First-principles data

We ran r2SCAN ΔSCF on r2SCAN+rVV10 geometries on a Cl atom (in AlCl2; bonded to Al; accepting 2 H bonds from O) of the adsorbed product of the step O-H* + AlCl3 → O-AlCl2* + HCl on non-crystalline HfO2 carrying 6.7 OH per nm² of surface (coverage 0.84 × 10¹⁴ cm⁻²) (remark: not checked against measurements; one small patch, and a learned potential made the glass; the product may have lower forms) and found that its core-level Cl 2p3/2 binding-energy shift (relative to Cl bonded to Al in gaseous AlCl3) is -2.81 eV, its initial-state part of the Cl 2p3/2 shift (relative to Cl bonded to Al in gaseous AlCl3) is -1.62 eV and its final-state (screening) part of the Cl 2p3/2 shift (relative to Cl bonded to Al in gaseous AlCl3) is -1.19 eV.